Simulation summary

We ran r²SCAN+rVV10 on the copper(111)/yttrium disilicate (110) interface (remark: this method failed a lab check: a work of adhesion's change between two substrates) and found that its interfacial work of separation is 0.870 J/m^2, its work of adhesion (limited to the metal's work of cohesion) is 0.866 J/m^2 and its wetting angle is 122 deg.
We ran r²SCAN+rVV10 on Fm-3m NiSi2(111) on C2/c NdNbO4(22-1) (remark: this method failed a lab check: work of separation) and found that its interfacial work of separation is 1.22 J/m^2.
We ran r²SCAN+rVV10 on tantalum(V) nitride (001) deposited on yttrium iodide (0001) and found that its interfacial work of separation is 0.419 J/m^2, its minimum atom–atom distance between film and substrate is 3.08 Å and its interfacial dipole is 0.622 eV.
We ran r²SCAN+rVV10 on Rh(111) on ZnTiO3(0001) (ilmenite structure) (remark: this method failed a lab check: a work of adhesion's change between two substrates) and found that its interfacial work of separation is 1.32 J/m^2, its work of adhesion (limited to the metal's work of cohesion) is 1.32 J/m^2 and its wetting angle is 120 deg.
When P-3m1 La2O3(0001) on I-42d ZnCN2(110) is calculated with r²SCAN+rVV10, the interfacial work of separation is 0.796 J/m^2, the minimum atom–atom distance between film and substrate is 1.95 Å and the interfacial dipole is -0.734 eV.
We ran r²SCAN+rVV10 on aluminum(100) deposited on zinc gallate (110) (remark: this method failed a lab check: work of separation) and found that its interfacial work of separation is 2.03 J/m^2.
We ran r²SCAN+rVV10 on YGe3(010) deposited on gallium arsenide (110) (remark: this method failed a lab check: work of separation) and found that its interfacial work of separation is 1.67 J/m^2.
We ran r²SCAN+rVV10 on Pm-3m TmMg(110) on C2/c Nb2O5(100) (remark: this method failed a lab check: work of separation) and found that its interfacial work of separation is 4.32 J/m^2.
We ran r²SCAN+rVV10 on P6/mmm TiB2(0001) on Pnma BaSi2O5(100) (remark: this method failed a lab check: work of separation) and found that its interfacial work of separation is 0.376 J/m^2.
When tin(101) deposited on hafnium ditelluride (0001) is calculated with r²SCAN+rVV10, the interfacial work of separation is 0.438 J/m^2, the minimum atom–atom distance between film and substrate is 3.28 Å and the Φ(Sn) − Φ(HfTe2) is -0.764 eV.
We ran r²SCAN+rVV10 on P63/mmc NiSb(10-10) on P63/mmc Hf(10-10) and found that its interfacial work of separation is 3.33 J/m^2, its minimum atom–atom distance between film and substrate is 2.74 Å and its Φ(NiSb) − Φ(Hf) is 0.777 eV.
We ran r²SCAN+rVV10 on PbTi3O7(001) deposited on platinum tetrafluoride (110) and found that its interfacial work of separation is 1.16 J/m^2, its minimum atom–atom distance between film and substrate is 2.04 Å and its interfacial dipole is -2.88 eV.
We ran r²SCAN+rVV10 on yttrium monosilicide (111) deposited on barium orthovanadate (01-15) (remark: this method failed a lab check: work of separation) and found that its interfacial work of separation is 1.20 J/m^2.
We ran r²SCAN+rVV10 on a bilayer of PdTeI2 and found that its work of adhesion is 0.307 J/m^2, its interlayer shear stiffness is 16.0 GPa/nm and its vertical separation Δz from the lower layer's top atom to the upper layer's bottom atom is 1.39 Å.
When lanthanum monotelluride (100) deposited on silver selenate (111) is calculated with r²SCAN+rVV10 (remark: this method failed a lab check: work of separation), the interfacial work of separation is 2.90 J/m^2.
We ran r²SCAN+rVV10 on Pd2B(010) deposited on cubic tantalum nitride (100) and found that its interfacial work of separation is 1.87 J/m^2, its minimum atom–atom distance between film and substrate is 2.24 Å and its Φ(Pd2B) − Φ(TaN) is 1.41 eV.
When Fm-3m Ca(111) on P6/mmm AlB2(0001) is calculated with r²SCAN+rVV10, the interfacial work of separation is 3.07 J/m^2, the minimum atom–atom distance between film and substrate is 2.44 Å and the Φ(Ca) − Φ(AlB2) is -2.96 eV.
When the ruthenium aluminide (110)/Mg-terminated potassium magnesium fluoride (001) interface is calculated with r²SCAN+rVV10 (remark: this method failed a lab check: a work of adhesion's change between two substrates), the interfacial work of separation is 0.520 J/m^2, the work of adhesion (limited to the metal's work of cohesion) is 0.520 J/m^2 and the wetting angle is 144 deg.
We ran r²SCAN+rVV10 on Pd5B2(100) deposited on Y3Ge4(001) and found that its interfacial work of separation is 3.07 J/m^2, its minimum atom–atom distance between film and substrate is 2.45 Å and its Φ(Pd5B2) − Φ(Y3Ge4) is 1.81 eV.
When Fm-3m ScSe(100) on Fdd2 Y3Ge5(011), fit 3 is calculated with r²SCAN+rVV10, the interfacial work of separation is 1.06 J/m^2, the minimum atom–atom distance between film and substrate is 2.65 Å and the Φ(ScSe) − Φ(Y3Ge5) is -0.916 eV.
When YCo5(0001) deposited on Sb2Te2Se(0001) is calculated with r²SCAN+rVV10 (remark: this method failed a lab check: work of separation), the interfacial work of separation is 1.99 J/m^2.
When platinum(111) deposited on cadmium metaarsenate (10-10), coincidence cell 2 is calculated with r²SCAN+rVV10 (remark: this method failed a lab check: work of separation), the interfacial work of separation is 1.59 J/m^2.
When V2GaC(0001) deposited on vanadium aluminum carbide (0001), coincidence cell 2 is calculated with r²SCAN+rVV10, the interfacial work of separation is 5.55 J/m^2, the minimum atom–atom distance between film and substrate is 2.41 Å and the Φ(V2GaC) − Φ(V2AlC) is -0.00255 eV.
When boron arsenide (110) deposited on magnesium antimonate (001), coincidence cell 2 is calculated with r²SCAN+rVV10, the interfacial work of separation is 2.93 J/m^2, the minimum atom–atom distance between film and substrate is 1.36 Å and the interfacial dipole is -0.0646 eV.
When Si3Ge(112) [diamond structure (110)] deposited on La2TiO5(100), coincidence cell 2 is calculated with r²SCAN+rVV10, the interfacial work of separation is 2.21 J/m^2, the minimum atom–atom distance between film and substrate is 1.69 Å and the interfacial dipole is 2.83 eV.
We ran r²SCAN+rVV10 on NaMgAs(001) deposited on thorium oxysulfide (001) and found that its interfacial work of separation is 0.379 J/m^2, its minimum atom–atom distance between film and substrate is 2.92 Å and its interfacial dipole is -1.70 eV.
When nickel(II) sulfide (11-20) deposited on LaMg3(110) is calculated with r²SCAN+rVV10, the interfacial work of separation is 2.93 J/m^2, the minimum atom–atom distance between film and substrate is 2.39 Å and the Φ(NiS) − Φ(LaMg3) is 2.06 eV.
When indium arsenide (110) deposited on magnesium oxide (100), coincidence cell 2 is calculated with r²SCAN+rVV10, the interfacial work of separation is 0.287 J/m^2, the minimum atom–atom distance between film and substrate is 3.15 Å and the interfacial dipole is 0.217 eV.
We ran r²SCAN+rVV10 on titanium dioxide (100) [P42/mnm] deposited on barium antimonate (11-20) and found that its interfacial work of separation is 0.970 J/m^2, its minimum atom–atom distance between film and substrate is 1.95 Å and its interfacial dipole is 1.49 eV.
We ran r²SCAN+rVV10 on dysprosium(10-11) deposited on cubic boron nitride (110) (remark: this method failed a lab check: work of separation) and found that its interfacial work of separation is 2.18 J/m^2.
We ran r²SCAN+rVV10 on Fm-3m Ag(111) on Fm-3m Ca(111), fit 2 and found that its interfacial work of separation is 1.85 J/m^2, its minimum atom–atom distance between film and substrate is 2.79 Å and its Φ(Ag) − Φ(Ca) is 1.37 eV.
When barium iodide (001) deposited on Bi2TeO6(110) is calculated with r²SCAN+rVV10, the interfacial work of separation is 0.722 J/m^2, the minimum atom–atom distance between film and substrate is 2.61 Å and the interfacial dipole is -0.553 eV.